Calculated properties

According to RPBE//r2SCAN+rVV10, the reaction Al(NMe2)2* + F* + HNMe2(g) → Al(NMe2)3* + HF(g) at a top Al atom (originally bonded to 3 F and 3 O) on (0001) surface of fluorinated α-Al$_{2}$O$_{3}$, 10.2 F atoms/nm² (on a reconstructed surface, cell area 1.37 nm²) (remark: not checked against measurements; a state may be metastable; the starting site has a lower form; the surface has many rebuilt forms, and lower ones may exist) has an energy of reaction for ligand uptake of 2.03 eV. At the HSE06-D3(BJ)//r2SCAN+rVV10 level, the reaction Hf(acac)* + Hacac(g) → Hf(acac)2* + H* (on O) at a top Hf atom (originally bonded to 6 O) on adsorbate-free m-HfO$_{2}$($\bar{1}$11) (A = 1.31 nm² per surface cell) (remark: not checked against measurements; a state may be metastable; crowded by its periodic images) shows an energy of reaction for ligand uptake of -2.31 eV.